Simulation summary

| Crystal | Case | Method | Remark | ΔE_TS relative to the clean surface (gas-phase reference for both) [eV] |
|---|---|---|---|---|
| reaction OH* → H* + O* on Al/Rh-terminated RhAl(110) precovered with 5.9 Al(CH3) per nm² | 1.01 nm² of surface per periodic cell | optB88-vdW//rev-vdW-DF2 | the same calculation in rev-vdW-DF2 missed its lab check on clean surfaces' barriers; the layer rearranges into a higher form than its reference, and a lower one may exist; only an estimate, as no saddle converged | 0.86 |
| elementary step *CH3CH(CH3)OH → *CH3C(CH3)OH + *H on Ir(111) in the presence of 1.9 adsorbed MeCp per nm² | 1.61 nm² of surface per periodic cell | rev-vdW-DF2 | this method missed its lab check on clean surfaces' barriers; it binds differently on the clean surface; the clean surface's cell may differ in width | 0.15 |
| CH3CH2OH(ads) → CH3CHOH(ads) + H(ads) on Ru(0001) with 1.3 nm⁻² of preadsorbed 2,4-dimethylpentadienyl | 1.59 nm² cell, dmpd: 2,4-dimethylpentadienyl | r2SCAN+rVV10//rev-vdW-DF2 | the same calculation in rev-vdW-DF2 missed its lab check on clean surfaces' barriers; the clean surface's cell may differ in width | 0.21 |
| the reaction AlH(CH3)2* → AlH(CH3)* + CH3* on Al-terminated RuAl(100) precovered with 2.5 (EtCp) per nm² | 1.61 nm² cell | optB88-vdW//rev-vdW-DF2 | the same calculation in rev-vdW-DF2 missed its lab check on clean surfaces' barriers; the barrier may be too high, as the path starts above the reactants' lowest state; the layer rearranges into a higher form than its reference, and a lower one may exist; the search may have missed a lower arrangement of the layer; the barrier may be too low, as DFT didn't follow the whole path; the clean surface's cell may differ in width | 1.56 |
| Rh(CH2CHCH2)(CO)2* dissociation to Rh(CH2CHCH)(CO)2* + H* on CO/Rh(211) with 7.5 CO species/nm² | 1.07 nm² of surface per periodic cell | optB88-vdW//rev-vdW-DF2 | the same calculation in rev-vdW-DF2 missed its lab check on clean surfaces' barriers; the barrier may be too high, as the path starts above the reactants' lowest state; the layer rearranges into a higher form than its reference, and a lower one may exist; it binds differently on the clean surface | 2.34 |
| the reaction SiH2Cl2* → SiH2Cl* + Cl* on Si-terminated NiSi2(111) precovered with 8.7 Cl per nm² | 1.15 nm² cell | optB88-vdW//rev-vdW-DF2 | the same calculation in rev-vdW-DF2 missed its lab check on clean surfaces' barriers; the barrier may be too high, as the path starts above the reactants' lowest state; the surface itself rearranges; the layer rearranges into a higher form than its reference, and a lower one may exist; it binds differently on the clean surface | 2.64 |
| the reaction Ni(CH2CHCH2)(Cp)* → Ni(CH2CHCH2)* + (Cp)* on Ni/Si-terminated NiSi(111) precovered with 4.3 I per nm² | 1.16 nm² cell | r2SCAN+rVV10//rev-vdW-DF2 | the same calculation in rev-vdW-DF2 missed its lab check on clean surfaces' barriers; the layer rearranges into a higher form than its reference, and a lower one may exist; the clean surface was searched harder than the layer; DFT didn't follow the whole path; it binds differently on the clean surface; the clean surface's value is doubtful | 1.52 |
| the reaction CHC* → CH* + C* on Ru/Si-terminated CsCl-type RuSi(110) precovered with 14.4 Si per nm² | 0.97 nm² cell | rev-vdW-DF2 | this method missed its lab check on clean surfaces' barriers; the surface itself rearranges | 0.21 |
| reaction Pt(CH3)3(Cp)* → Pt(cyclo[CCHCHCHCH])(CH3)3* + H* on Si-terminated PtSi(011) (axes b < a < c) precovered with 5.7 Cl per nm² | 1.58 nm² of surface per periodic cell | optB88-vdW//rev-vdW-DF2 | the same calculation in rev-vdW-DF2 missed its lab check on clean surfaces' barriers; the surface itself rearranges; the layer rearranges into a higher form than its reference, and a lower one may exist; it binds differently on the clean surface | 0.93 |
| bond scission CH3* → CH2* + H* on Co/Si-terminated CoSi(100) bearing 6.8 coadsorbed CH3 per nm² | 1.17 nm² of surface per periodic cell | rev-vdW-DF2 | this method missed its lab check on clean surfaces' barriers | 0.70 |
| Al(CH3)3* → Al(CH3)2* + CH3* on I-precovered, Al-terminated Al3Ta(110) (5.7 I/nm²) | 1.4 nm² of surface per periodic cell | r2SCAN+rVV10//rev-vdW-DF2 | the same calculation in rev-vdW-DF2 missed its lab check on clean surfaces' barriers; only an estimate, as no saddle converged; it binds differently on the clean surface; the clean surface's value is doubtful | 0.71 |
| the reaction Al(CH3CH(CH2)CH3)3* → Al(CH3CH(CH2)CH3)2* + CH3CH(CH2)CH3* on Al/Ni-terminated NiAl(110) precovered with 1.2 iPr-amd per nm² | 1.64 nm² cell, iPr-amd: N,N'-diisopropylacetamidinate | rev-vdW-DF2 | this method missed its lab check on clean surfaces' barriers; getting through the layer probably has a higher barrier; it binds differently on the clean surface | 0.93 |
| H transfer to the surface (SiH3CH3* → SiH2CH3* + H*) on the Si-terminated (112) slab of tetragonal WSi2 with a preadsorbed Cl layer of 8.0 atoms nm⁻² | 1.24 nm² of surface per periodic cell | optB88-vdW//rev-vdW-DF2 | the same calculation in rev-vdW-DF2 missed its lab check on clean surfaces' barriers; the layer has a lower arrangement that the search missed; the surface itself rearranges; counts from the reactant's rearranged layer; the top may be too high, as its layer is in a higher form than the reactant's; may include a further rebuilding of the surface; it binds differently on the clean surface | 1.48 |
| the reaction Mo((CH3)3CN)2(N(CH3)2)2* → Mo((CH3)3CN)2(CH3NCH2)(N(CH3)2)* + H* on Si-terminated tetragonal MoSi2(112) precovered with 2.4 N(CH3)2 per nm² | 1.65 nm² cell | optB88-vdW//rev-vdW-DF2 | the same calculation in rev-vdW-DF2 missed its lab check on clean surfaces' barriers; it binds differently on the clean surface | 1.15 |
| CH3CH2OH* dissociation to CH3CH2O* + H* on N(CH3)2/Mo(110) with 4.5 N(CH3)2 species/nm² | 1.12 nm² of surface per periodic cell | rev-vdW-DF2 | this method missed its lab check on clean surfaces' barriers; the layer rearranges into a higher form than its reference, and a lower one may exist; it binds differently on the clean surface | 0.63 |
| hydrogen transfer to the surface (SiHCl3* → SiCl3* + H*) on Si-terminated NbSi2(10-12) with an initial Si adatom density of 13.7 nm⁻² | 1.53 nm² of surface per periodic cell | rev-vdW-DF2 | this method missed its lab check on clean surfaces' barriers; the layer has a lower arrangement that the search missed; the surface itself rearranges; the clean surface's value is doubtful | 0.38 |
| the reaction SiH4* + F* → SiH3* + HF* on Si-terminated TaSi2(10-12) precovered with 15.7 F per nm² | 1.53 nm² cell | rev-vdW-DF2 | this method missed its lab check on clean surfaces' barriers; the layer has a lower arrangement that the search missed; the surface itself rearranges; the layer rearranges into a lower form than its reference; the search may have missed a lower arrangement of the layer; may include a further rebuilding of the surface; a lower path, on which other bonds change too, may exist; it binds differently on the clean surface | 1.25 |
| the reaction Co(iPr-amd)2* → Co(CH3CH(CH3)NC(CH2)NCH(CH3)CH3)(iPr-amd)* + H* on Si-terminated CoSi2(111) precovered with 2.0 N(CH3)2 per nm² | 1.49 nm² cell, iPr-amd: N,N'-diisopropylacetamidinate | optB88-vdW//rev-vdW-DF2 | the same calculation in rev-vdW-DF2 missed its lab check on clean surfaces' barriers; the clean surface was searched harder than the layer; it binds differently on the clean surface | 1.31 |
| reaction AlI3* → AlI2* + I* on Al-terminated γ-TiAl(110) precovered with 4.4 N(CH3)2 per nm² | 1.37 nm² of surface per periodic cell | r2SCAN+rVV10//rev-vdW-DF2 | the same calculation in rev-vdW-DF2 missed its lab check on clean surfaces' barriers; the saddle has no imaginary mode on a rigid slab; the layer rearranges into a higher form than its reference, and a lower one may exist; the slab's lower magnetic state isn't used; the clean surface's value is doubtful; it binds differently on the clean surface | 2.53 |
| MoF6* scission to MoF5* + F* on Si-terminated Mo3Si (110) precovered by 14.8 F nm⁻² | 1.35 nm² of surface per periodic cell | rev-vdW-DF2 | this method missed its lab check on clean surfaces' barriers; the layer has a lower arrangement that the search missed; the saddle has no imaginary mode on a rigid slab; the surface itself rearranges; the layer rearranges into a higher form than its reference, and a lower one may exist; may include a further rebuilding of the surface; it binds differently on the clean surface | 1.39 |
| the reaction Ti(CH3CH(CH3)O)4* → Ti(CH3CH(CH3)O)3* + CH3CH(CH3)O* on Si-terminated C54-TiSi2(111) precovered with 4.4 I per nm² | 1.82 nm² cell | RPBE//rev-vdW-DF2 | the surface itself rearranges; the layer rearranges into a higher form than its reference, and a lower one may exist; only an estimate, as no saddle converged; it binds differently on the clean surface | 1.87 |
| HI(ads) → H(ads) + I(ads) on Al/Ir-terminated IrAl(110) with a preadsorbed I coverage of 4.9 nm⁻² | 1.02 nm² of surface per periodic cell | optB88-vdW//rev-vdW-DF2 | the same calculation in rev-vdW-DF2 missed its lab check on clean surfaces' barriers; the clean surface's value is doubtful | 0.16 |
| the reaction SiH2I2* → SiHI2* + H* on Si-terminated IrSi(011) (axes b < a < c) precovered with 5.1 F per nm² | 1.57 nm² cell | rev-vdW-DF2 | this method missed its lab check on clean surfaces' barriers; the saddle is mainly another motion than the bond's breaking; the clean surface's value is doubtful | -0.08 |